Calculated properties

ordered AlP0.4As0.6 [I-4m2, no. 119], (100) surface plane, 4.0 Å thick film / PET-MAD-S 1.6+D3(BJ) (machine-learned potential) / surface energy: 0.85 J/m²